Simulation summary

With r2SCAN+rVV10, we obtain for a Ti atom (in C4H13N2OTi; bonded to O and 2 N, and to O of the surface) of the adsorbed product of the step O-Ti(NMe2)3* + OH → O-Ti(NMe2)2(OH)* + NMe2 (earlier: Ti(NMe2)4 binds at O-H and loses NMe2 as HNMe2) on hydroxylated anatase TiO2(001), with 4.7 terminal OH per nm² (coverage 0.78 per nm²) (remark: the real surface's full reconstruction is left out; the product may have lower forms) a bond length Ti-O of 1.79 Å, a shortest bond length Ti-N of 1.87 Å, a longest bond length Ti-N of 1.90 Å, a bond length Ti-O (to the surface) of 1.92 Å and a height above the adsorbate-free surface's top heavy atom of 1.8 Å.